Simulation summary

rev-vdW-DF2 predicts that the band of the bend of OH bonded to two Hf (the 3rd highest in wavenumber of 5 such; 4 modes per cell) at the reacting site after the step O-H* + HfCl4 → O-HfCl3* + HCl on hydroxylated m-HfO2(001) with 7.6 bridging OH/nm² (1.1 nm² cell) (remark: such values missed their lab check in r2SCAN+rVV10; the product may have lower forms) has a harmonic band position averaged over modes with intensities as weights of 746 cm⁻¹.
PBEsol predicts that the band of the Si-H stretch of SiH2 bonded to two Si (4 modes per cell) at the reacting site before the step H* + H* → H2(g) (with one atom from each of two neighbouring top atoms that aren't dimerised (SiH-H and SiH-H); each site atom also has an outer H) on Si(001)-(2×1) surface covered with adsorbed hydrogen (2.4 nm² cell) has a harmonic band position averaged over modes with intensities as weights of 2096 cm⁻¹.
PBEsol predicts that the band of the umbrella of CH3 bonded to C (3 modes per cell) at the reacting site after the step N-H* + Hf(NEtMe)4 → N-Hf(NEtMe)3* + HNEtMe on (101) facet of SiO2 (α-cristobalite) terminated by NH2 at an areal density of 4.9 nm⁻² (1.6 nm² cell) (remark: such values missed their lab check in r2SCAN+rVV10; one of several forms of this termination; the product may have lower forms) has a harmonic band position averaged over modes with intensities as weights of 1331 cm⁻¹.
PBEsol gives the band of the N-H stretch of hydrogen-bonded NH2 bonded to Mo and Si (one mode per cell) at the reacting site after the step Mo(CO)6 → Mo(CO)5* + CO on β-Si3N4(0001) with 6.0 NH2 and 6.0 NH per nm² (1.5 nm² cell) (remark: such values missed their lab check in r2SCAN+rVV10; the product may have lower forms) a vibrational frequency in the harmonic approximation of 3103 cm⁻¹.
r2SCAN+rVV10 gives the band of the bend of SiH bonded to two C and Si (the higher in wavenumber of 2 such; 3 modes per cell) at the reacting site before the step CH3(g) + H* → CH4(g) (at a surface Si atom) on H-covered 3C-SiC(001)-2×1 (1.5 nm² cell) (remark: less sure, as it couples to atoms that were held) a harmonic band position averaged over modes with intensities as weights of 752 cm⁻¹ and a vibrational wavenumber in the harmonic approximation with hydrogen exchanged for deuterium of 564 cm⁻¹.
r2SCAN+rVV10 predicts that the band of the C-H stretch of CH2 bonded to C and N (the higher in wavenumber of 2 such; one mode per cell) at the reacting site after the step O-H* + Hf(NEtMe)4 → O-Hf(NEtMe)3* + HNEtMe on Ge(100)-(2×1), with one OH and one H on each dimer, and every OH on the same side of the row (1.3 nm² cell) (remark: the product may have lower forms) has a vibrational frequency in the harmonic approximation of 3016 cm⁻¹, a Morse-corrected vibrational frequency of 2879 cm⁻¹ and a vibrational wavenumber in the harmonic approximation with hydrogen exchanged for deuterium of 2231 cm⁻¹.
PBEsol gives the band of the antisymmetric deformation of CH3 bonded to Si (mixed with the antisymmetric deformation of CH3 bonded to Al and Si; 4 modes per cell) at the reacting site after the step SiMe3(NMe2) → SiMe3* + NMe2* on bare AlN(10-10) (0.9 nm² cell) (remark: the product may have lower forms) a harmonic band position averaged over modes with intensities as weights of 1371 cm⁻¹.
ωB97X-D3(BJ) gives gaseous MoSCl (name: chlorosulfidomolybdenum) a harmonic vibrational frequency of mode 1 of 3 (ascending order) of 85 cm⁻¹, a harmonic vibrational frequency of mode 2 of 3 (ascending order) of 396 cm⁻¹ and a harmonic vibrational frequency of mode 3 of 3 (ascending order) of 584 cm⁻¹.
r²SCAN gives the hydrogen interstitial in magnesium monoxide (MgO) (Fm-3m) (charge -1, Td symmetry, local vibrational mode: the only one, 3-fold degenerate) a vibrational frequency in the harmonic approximation of 1737 cm⁻¹ and a harmonic wavenumber with deuterium substituted for the hydrogen atom of the defect of 1249 cm⁻¹.
PBEsol predicts that the band of the O-H stretch of hydrogen-bonded OH bonded to two Al (one mode per cell) at the reacting site before the step O-H* + SiMe3(NMe2) → O-SiMe3* + HNMe2 on hydroxylated α-Al2O3(0001), with 15.3 bridging OH per nm² (1.4 nm² cell) (remark: such values missed their lab check in r2SCAN+rVV10) has a vibrational frequency in the harmonic approximation of 3403 cm⁻¹.
ωB97X-D3(BJ) gives gaseous AlF(OH)⁻ (singlet, anion of: fluoro(hydroxo)aluminium) a harmonic vibrational frequency of mode 1 of 6 (ascending order) of 250 cm⁻¹, a harmonic vibrational frequency of mode 2 of 6 (ascending order) of 371 cm⁻¹, a harmonic vibrational frequency of mode 3 of 6 (ascending order) of 630 cm⁻¹, a harmonic vibrational frequency of mode 4 of 6 (ascending order) of 672 cm⁻¹, a harmonic vibrational frequency of mode 5 of 6 (ascending order) of 722 cm⁻¹ and a harmonic vibrational frequency of mode 6 of 6 (ascending order) of 3888 cm⁻¹.
PBEsol predicts that the band of the rock of NH2 bonded to two Mo (one mode per cell) at the reacting site after the step NH3 → NH2* + H* (NH3 dissociates at a bond to H) on bare Mo(110) (1.1 nm² cell) (remark: such values missed their lab check in r2SCAN+rVV10; the product may have lower forms) has a vibrational frequency in the harmonic approximation of 596 cm⁻¹.